Computed values

crystal  method  remark  result
amorphous Sb23Ge10Se67  r²SCAN+rVV10  a learned potential made the glass; this method failed its lab check; its conductivities tend to be low  Allen-Feldman thermal conductivity at 100 K 0.137 W m⁻¹ K⁻¹; Allen-Feldman thermal conductivity at 150 K 0.145 W m⁻¹ K⁻¹; Allen-Feldman thermal conductivity at 200 K 0.148 W m⁻¹ K⁻¹; Allen-Feldman thermal conductivity at 250 K 0.149 W m⁻¹ K⁻¹; Allen-Feldman thermal conductivity at 400 K 0.151 W m⁻¹ K⁻¹; Allen-Feldman thermal conductivity at 500 K 0.151 W m⁻¹ K⁻¹
amorphous SiN (3.029 g/cc)  r²SCAN+rVV10  a learned potential made the glass; this method failed its lab check; its conductivities tend to be low  Allen-Feldman thermal conductivity at 600 K 1.66 W m⁻¹ K⁻¹
amorphous Hf0.35Lu0.34Zr0.31Ox  r²SCAN+rVV10  a learned potential made the glass; this method failed its lab check; its conductivities tend to be low  Allen-Feldman thermal conductivity at 600 K 0.945 W m⁻¹ K⁻¹
amorphous In0.62Al0.16Ga0.15Sn0.07Ox  r²SCAN+rVV10  a learned potential made the glass; this method failed its lab check; its conductivities tend to be low  Allen-Feldman thermal conductivity at 600 K 0.896 W m⁻¹ K⁻¹
amorphous La0.37Sc0.24Ti0.23Zr0.16Ox  r²SCAN+rVV10  a learned potential made the glass; this method failed its lab check; its conductivities tend to be low  Allen-Feldman thermal conductivity at 100 K 0.410 W m⁻¹ K⁻¹; Allen-Feldman thermal conductivity at 150 K 0.584 W m⁻¹ K⁻¹; Allen-Feldman thermal conductivity at 200 K 0.710 W m⁻¹ K⁻¹; Allen-Feldman thermal conductivity at 250 K 0.798 W m⁻¹ K⁻¹; Allen-Feldman thermal conductivity at 400 K 0.933 W m⁻¹ K⁻¹; Allen-Feldman thermal conductivity at 500 K 0.974 W m⁻¹ K⁻¹
amorphous Sn47Ga45Zn8 oxide  r²SCAN+rVV10  a learned potential made the glass; this method failed its lab check; its conductivities tend to be low  Allen-Feldman thermal conductivity at 600 K 0.978 W m⁻¹ K⁻¹
amorphous Ga45Sn35Zn20 oxide  r²SCAN+rVV10  a learned potential made the glass; this method failed its lab check; its conductivities tend to be low  Allen-Feldman thermal conductivity at 600 K 1.02 W m⁻¹ K⁻¹
amorphous Hf0.75Ta0.2La0.05Ox  r²SCAN+rVV10  a learned potential made the glass; this method failed its lab check; its conductivities tend to be low  Allen-Feldman thermal conductivity at 600 K 0.959 W m⁻¹ K⁻¹
amorphous silicon lanthanum oxynitride (Si0.94La0.06O1.09N0.587)  r²SCAN+rVV10  a learned potential made the glass; this method failed its lab check; its conductivities tend to be low  Allen-Feldman thermal conductivity at 600 K 1.21 W m⁻¹ K⁻¹
amorphous InGaAlOx (In:Ga:Al = 59:22:19)  r²SCAN+rVV10  a learned potential made the glass; this method failed its lab check; its conductivities tend to be low  Allen-Feldman thermal conductivity at 600 K 0.855 W m⁻¹ K⁻¹
amorphous hafnium titanium zirconium oxide (Ti/(Hf+Ti+Zr) = 0.09, Zr/(Hf+Ti+Zr) = 0.08)  r²SCAN+rVV10  a learned potential made the glass; this method failed its lab check; its conductivities tend to be low  Allen-Feldman thermal conductivity at 100 K 0.407 W m⁻¹ K⁻¹; Allen-Feldman thermal conductivity at 150 K 0.566 W m⁻¹ K⁻¹; Allen-Feldman thermal conductivity at 200 K 0.689 W m⁻¹ K⁻¹; Allen-Feldman thermal conductivity at 250 K 0.780 W m⁻¹ K⁻¹; Allen-Feldman thermal conductivity at 400 K 0.929 W m⁻¹ K⁻¹; Allen-Feldman thermal conductivity at 500 K 0.976 W m⁻¹ K⁻¹
amorphous BNH (atomic ratio B:N:H = 63:7:30, 1.746 g/cc)  r²SCAN+rVV10  a learned potential made the glass; this method failed its lab check; its conductivities tend to be low  Allen-Feldman thermal conductivity at 600 K 1.00 W m⁻¹ K⁻¹
amorphous Zr83Si17 oxide  r²SCAN+rVV10  a learned potential made the glass; this method failed its lab check; its conductivities tend to be low  Allen-Feldman thermal conductivity at 100 K 0.477 W m⁻¹ K⁻¹; Allen-Feldman thermal conductivity at 150 K 0.674 W m⁻¹ K⁻¹; Allen-Feldman thermal conductivity at 200 K 0.812 W m⁻¹ K⁻¹; Allen-Feldman thermal conductivity at 250 K 0.909 W m⁻¹ K⁻¹; Allen-Feldman thermal conductivity at 400 K 1.06 W m⁻¹ K⁻¹; Allen-Feldman thermal conductivity at 500 K 1.11 W m⁻¹ K⁻¹
amorphous indium zinc oxide (Zn/(In+Zn) = 0.25)  r²SCAN+rVV10  a learned potential made the glass; this method failed its lab check; its conductivities tend to be low  Allen-Feldman thermal conductivity at 100 K 0.462 W m⁻¹ K⁻¹; Allen-Feldman thermal conductivity at 150 K 0.602 W m⁻¹ K⁻¹; Allen-Feldman thermal conductivity at 200 K 0.696 W m⁻¹ K⁻¹; Allen-Feldman thermal conductivity at 250 K 0.760 W m⁻¹ K⁻¹; Allen-Feldman thermal conductivity at 400 K 0.854 W m⁻¹ K⁻¹; Allen-Feldman thermal conductivity at 500 K 0.881 W m⁻¹ K⁻¹
amorphous Sn0.65Zn0.25Ga0.1Ox  r²SCAN+rVV10  a learned potential made the glass; this method failed its lab check; its conductivities tend to be low  Allen-Feldman thermal conductivity at 100 K 0.444 W m⁻¹ K⁻¹; Allen-Feldman thermal conductivity at 150 K 0.595 W m⁻¹ K⁻¹; Allen-Feldman thermal conductivity at 200 K 0.700 W m⁻¹ K⁻¹; Allen-Feldman thermal conductivity at 250 K 0.773 W m⁻¹ K⁻¹; Allen-Feldman thermal conductivity at 400 K 0.888 W m⁻¹ K⁻¹; Allen-Feldman thermal conductivity at 500 K 0.923 W m⁻¹ K⁻¹
amorphous SiNH (atomic ratio Si:N:H = 69:16:15, 2.211 g/cc)  r²SCAN+rVV10  a learned potential made the glass; this method failed its lab check; its conductivities tend to be low  Allen-Feldman thermal conductivity at 100 K 0.370 W m⁻¹ K⁻¹; Allen-Feldman thermal conductivity at 150 K 0.494 W m⁻¹ K⁻¹; Allen-Feldman thermal conductivity at 200 K 0.567 W m⁻¹ K⁻¹; Allen-Feldman thermal conductivity at 250 K 0.611 W m⁻¹ K⁻¹; Allen-Feldman thermal conductivity at 400 K 0.672 W m⁻¹ K⁻¹; Allen-Feldman thermal conductivity at 500 K 0.689 W m⁻¹ K⁻¹
amorphous Si50Al37Mg13 oxide  r²SCAN+rVV10  a learned potential made the glass; this method failed its lab check; its conductivities tend to be low  Allen-Feldman thermal conductivity at 600 K 1.25 W m⁻¹ K⁻¹
amorphous Zr0.31Hf0.28Ta0.23Ti0.18Ox  r²SCAN+rVV10  a learned potential made the glass; this method failed its lab check; its conductivities tend to be low  Allen-Feldman thermal conductivity at 100 K 0.410 W m⁻¹ K⁻¹; Allen-Feldman thermal conductivity at 150 K 0.578 W m⁻¹ K⁻¹; Allen-Feldman thermal conductivity at 200 K 0.705 W m⁻¹ K⁻¹; Allen-Feldman thermal conductivity at 250 K 0.798 W m⁻¹ K⁻¹; Allen-Feldman thermal conductivity at 400 K 0.952 W m⁻¹ K⁻¹; Allen-Feldman thermal conductivity at 500 K 1.00 W m⁻¹ K⁻¹
amorphous silicon aluminum oxynitride (Si0.75Al0.25O1.364N0.341)  r²SCAN+rVV10  a learned potential made the glass; this method failed its lab check; its conductivities tend to be low  Allen-Feldman thermal conductivity at 100 K 0.421 W m⁻¹ K⁻¹; Allen-Feldman thermal conductivity at 150 K 0.619 W m⁻¹ K⁻¹; Allen-Feldman thermal conductivity at 200 K 0.763 W m⁻¹ K⁻¹; Allen-Feldman thermal conductivity at 250 K 0.870 W m⁻¹ K⁻¹; Allen-Feldman thermal conductivity at 400 K 1.06 W m⁻¹ K⁻¹; Allen-Feldman thermal conductivity at 500 K 1.13 W m⁻¹ K⁻¹
amorphous Ge–Si–Te–Se (7 at.% Ge, 9 at.% Si, 62 at.% Te and 22 at.% Se)  r²SCAN+rVV10  a learned potential made the glass; this method failed its lab check; its conductivities tend to be low  Allen-Feldman thermal conductivity at 600 K 0.123 W m⁻¹ K⁻¹
amorphous Al54Y46 oxynitride with 12% N  r²SCAN+rVV10  a learned potential made the glass; this method failed its lab check; its conductivities tend to be low  Allen-Feldman thermal conductivity at 100 K 0.443 W m⁻¹ K⁻¹; Allen-Feldman thermal conductivity at 150 K 0.633 W m⁻¹ K⁻¹; Allen-Feldman thermal conductivity at 200 K 0.771 W m⁻¹ K⁻¹; Allen-Feldman thermal conductivity at 250 K 0.870 W m⁻¹ K⁻¹; Allen-Feldman thermal conductivity at 400 K 1.03 W m⁻¹ K⁻¹; Allen-Feldman thermal conductivity at 500 K 1.08 W m⁻¹ K⁻¹
amorphous In0.57Hf0.24Zn0.12Ga0.07Ox  r²SCAN+rVV10  a learned potential made the glass; this method failed its lab check; its conductivities tend to be low  Allen-Feldman thermal conductivity at 100 K 0.440 W m⁻¹ K⁻¹; Allen-Feldman thermal conductivity at 150 K 0.587 W m⁻¹ K⁻¹; Allen-Feldman thermal conductivity at 200 K 0.691 W m⁻¹ K⁻¹; Allen-Feldman thermal conductivity at 250 K 0.763 W m⁻¹ K⁻¹; Allen-Feldman thermal conductivity at 400 K 0.874 W m⁻¹ K⁻¹; Allen-Feldman thermal conductivity at 500 K 0.906 W m⁻¹ K⁻¹
amorphous Sn–Ge–As–Te (15 at.% Sn, 20 at.% Ge, 30 at.% As and 35 at.% Te)  r²SCAN+rVV10  a learned potential made the glass; this method failed its lab check; its conductivities tend to be low  Allen-Feldman thermal conductivity at 600 K 0.158 W m⁻¹ K⁻¹
amorphous Si–Te (28 at.% Si and 72 at.% Te)  r²SCAN+rVV10  a learned potential made the glass; this method failed its lab check; its conductivities tend to be low  Allen-Feldman thermal conductivity at 600 K 0.111 W m⁻¹ K⁻¹
amorphous Si78B22 oxynitride with 70% N  r²SCAN+rVV10  a learned potential made the glass; this method failed its lab check; its conductivities tend to be low  Allen-Feldman thermal conductivity at 600 K 1.56 W m⁻¹ K⁻¹
amorphous Ti71Al20Nb9 oxide  r²SCAN+rVV10  a learned potential made the glass; this method failed its lab check; its conductivities tend to be low  Allen-Feldman thermal conductivity at 600 K 1.47 W m⁻¹ K⁻¹
amorphous Si–N–O–H (68 at.% Si, 8 at.% N, 10 at.% O and 14 at.% H, 2.371 g/cc)  r²SCAN+rVV10  a learned potential made the glass; this method failed its lab check; its conductivities tend to be low  Allen-Feldman thermal conductivity at 100 K 0.381 W m⁻¹ K⁻¹; Allen-Feldman thermal conductivity at 150 K 0.500 W m⁻¹ K⁻¹; Allen-Feldman thermal conductivity at 200 K 0.571 W m⁻¹ K⁻¹; Allen-Feldman thermal conductivity at 250 K 0.614 W m⁻¹ K⁻¹; Allen-Feldman thermal conductivity at 400 K 0.673 W m⁻¹ K⁻¹; Allen-Feldman thermal conductivity at 500 K 0.690 W m⁻¹ K⁻¹
amorphous Hf46La39Zr15 oxide  r²SCAN+rVV10  a learned potential made the glass; this method failed its lab check; its conductivities tend to be low  Allen-Feldman thermal conductivity at 600 K 0.889 W m⁻¹ K⁻¹
amorphous Si–Sb–Te–Se (27 at.% Si, 28 at.% Sb, 10 at.% Te and 35 at.% Se)  r²SCAN+rVV10  a learned potential made the glass; this method failed its lab check; its conductivities tend to be low  Allen-Feldman thermal conductivity at 100 K 0.125 W m⁻¹ K⁻¹; Allen-Feldman thermal conductivity at 150 K 0.132 W m⁻¹ K⁻¹; Allen-Feldman thermal conductivity at 200 K 0.135 W m⁻¹ K⁻¹; Allen-Feldman thermal conductivity at 250 K 0.137 W m⁻¹ K⁻¹; Allen-Feldman thermal conductivity at 400 K 0.139 W m⁻¹ K⁻¹; Allen-Feldman thermal conductivity at 500 K 0.140 W m⁻¹ K⁻¹
amorphous Si0.54Na0.3B0.16Ox  r²SCAN+rVV10  a learned potential made the glass; this method failed its lab check; its conductivities tend to be low  Allen-Feldman thermal conductivity at 600 K 0.825 W m⁻¹ K⁻¹
amorphous As–Te–S (14 at.% As, 54 at.% Te and 32 at.% S)  r²SCAN+rVV10  a learned potential made the glass; this method failed its lab check; its conductivities tend to be low  Allen-Feldman thermal conductivity at 100 K 0.134 W m⁻¹ K⁻¹; Allen-Feldman thermal conductivity at 150 K 0.140 W m⁻¹ K⁻¹; Allen-Feldman thermal conductivity at 200 K 0.142 W m⁻¹ K⁻¹; Allen-Feldman thermal conductivity at 250 K 0.144 W m⁻¹ K⁻¹; Allen-Feldman thermal conductivity at 400 K 0.145 W m⁻¹ K⁻¹; Allen-Feldman thermal conductivity at 500 K 0.146 W m⁻¹ K⁻¹
amorphous Hf84Mg16 oxynitride with 49% N  r²SCAN+rVV10  a learned potential made the glass; this method failed its lab check; its conductivities tend to be low  Allen-Feldman thermal conductivity at 600 K 0.927 W m⁻¹ K⁻¹